At the r2SCAN+rVV10//rev-vdW-DF2 level, the reaction AlH2(iPr-amd)* → AlH2* + iPr-amd* on Al-terminated Ni2Al3(10-11) (iPr-amd: N,N'-diisopropylacetamidinate) (remark: this method puts whole depositions too far uphill) shows a reaction energy relative to isolated adsorbed species, without coadsorbate interactions of -0.41 eV.

According to r2SCAN+rVV10, the etch step *AuF + *F → AuF2(g) (the Au is an adatom, and takes F from the terrace) on Au(111) with 3.4×10¹⁴ F/cm² on its terrace (1.16 nm² slab cell) (remark: not checked against measurements) has a ΔEr for forming the adsorbed products, before they desorb of -0.65 eV.

According to optB88-vdW//rev-vdW-DF2, N2O* → N2* + O* on Ir(111) precovered with 2.9 PF3/nm² (slab cell with a surface area of 1.03 nm²) (remark: not checked against measurements) has a reaction energy relative to isolated adsorbed species, without coadsorbate interactions of -2.20 eV.

According to r2SCAN+rVV10, the reaction Si-C + HCl → Si-Cl + H-C of one molecule with one Si-C bond in Si40O40N18C10H14 model of amorphous SiOCN with 11 at.% hydrogen (on average for 3 bonds taken as representative) (remark: this method missed its lab check on reaction energies; the glass is a bond-switching model; many such bonds gave no path) has a reaction energy ΔE referenced to the isolated molecule and the bare glass, negative if favorable of -0.18 eV.

According to r2SCAN+rVV10//rev-vdW-DF2, the reaction Ni(tmeda)Cl2* → NiCl2* + tmeda* on Ni/Si-terminated NiSi(010) (axes b < a < c) (tmeda: tetramethylethylenediamine) (remark: this method puts whole depositions too far uphill; may be bound too weakly, as this method favours another spin) has a reaction energy relative to isolated adsorbed species, without coadsorbate interactions of -0.53 eV.

At the rev-vdW-DF2//r2SCAN+rVV10 level, the reaction SiHCl2* → SiCl2* + H* (decomposition of an adsorbed fragment; the group's H moves to a surface Si atom that is three or more bonds from its site, and its Si atom bonds to a surface Si atom that is bonded to its site) at neighbouring atoms of two dimers in one row (Si-SiHCl2 and Si-H) on otherwise clean Si(001)-(2×1) surface (in-plane supercell area 2.36 nm²) (remark: not checked against measurements; the reference surface isn't in its lowest form; the reference surface relaxed to a lower form) shows an energy change of the reaction of -0.75 eV and a reaction energy for forming the product at the most favorable site found of -0.73 eV.

According to rev-vdW-DF2, the reaction AlH(CH3)2* → AlH(CH3)* + CH3* on Al/Rh-terminated RhAl(110) precovered with 3.0 PF3 per nm² (1.01 nm² cell) (remark: this method puts whole depositions too far uphill; a bond is so stretched that an adsorbate may be little more than its pieces) has a reaction energy relative to isolated adsorbed species, without coadsorbate interactions of -0.40 eV.

At the r2SCAN+rVV10//rev-vdW-DF2 level, the dissociation of adsorbed SiF2I into adsorbed SiF2 and I on Mo/Si-terminated tetragonal MoSi2(110) (remark: not checked against measurements) shows a reaction energy relative to isolated adsorbed species, without coadsorbate interactions of 0.19 eV.